Calculations on the point defect Hg$_{In}$ (site 3 of 3) in Au$_{4}$In$_{5}$Sn$_{3}$ (space group I$\bar{4}$2m) (dopant: Hg, 10%) with MS-B86bl yield a density of states within about 0.4 eV of the Fermi level of 0.326 states/eV per atom.
Calculations on the point defect Ta$_{Nb}$ in NbIr$_{2}$Rh (space group P4/mmm) (dopant: Ta, 25%) with LDA (remark: doubtful: the k-mesh, or the interpolation on it, may be too coarse) yield a density of states within about 0.4 eV of the Fermi level of 0.476 states/eV per atom.
Calculations on the neutral point defect v$_{Zn}$ in ScPt$_{2}$Zn$_{3}$ (space group P6/mmm) (36 atoms/cell) with r2SCAN yield a density of states within about 0.4 eV of the Fermi level of 0.428 states/eV per atom.
Calculations on CaAu$_{2}$Al (space group P6$_{3}$/mmc) with LDA yield a density of states within about 0.4 eV of the Fermi level of 0.395 states/eV per atom.
With HSE03, we obtain for Ca$_{5}$Cu$_{2}$Cd (space group Fmmm) a density of states within about 0.4 eV of the Fermi level of 0.595 states/eV per atom.
Calculations on the point defect Sn$_{Ga}$ in Ba$_{3}$Ga$_{2}$Ge$_{2}$ (space group Immm) (1/10 substitution) with HSE06 yield a density of states within about 0.4 eV of the Fermi level of 0.305 states/eV per atom.
With PBEsol, we obtain for the neutral point defect v$_{Mn}$ in a sheet of MnAsS$_{4}$ (36 atoms/cell) a density of states within about 0.4 eV of the Fermi level of 0.346 states/eV per atom, a spin polarisation near the Fermi level of -17.97 %, a net spin moment of the cell of 8.9 μB and a largest spin moment on one atom of 2.396 μB.
With PBEsol, we obtain for the neutral point defect v$_{C}$ (site 4 of 5) in NbSi$_{4}$C$_{5}$ (space group R3m) (40 atoms/cell) (remark: doubtful: the average over energy may be far from the value at the Fermi level itself, and can even change the other way) a density of states within about 0.4 eV of the Fermi level of 0.244 states/eV per atom.
Calculations on ZrSnS$_{3}$Te (space group P3m1) with r2SCAN+D3(BJ) yield a density of states within about 0.4 eV of the Fermi level of 0.131 states/eV per atom.
With OFR2, we obtain for the neutral point defect v$_{B}$ in YZrB$_{4}$ (space group P6/mmm) (24 atoms/cell) a density of states within about 0.4 eV of the Fermi level of 0.287 states/eV per atom.
Calculations on the point defect As$_{Si}$ in GeSiC (space group I$\bar{4}$m2) (1/10 substitution) with r2SCAN+SOC yield a density of states within about 0.4 eV of the Fermi level of 0.128 states/eV per atom.
With SG4, we obtain for Ta4W5Mo (space group P4/mmm) a density of states within about 0.4 eV of the Fermi level of 0.594 states/eV per atom.